formula & space group & method & electron mean free path λ (300 K) [nm] \\
\hline
D022 HfAl₃ & I4/mmm & phonons alone in PBEsol, at 300 K & 16.3 \\
ScWTcOs & Pmma & phonons alone in r²SCAN, at 300 K & 33.9 \\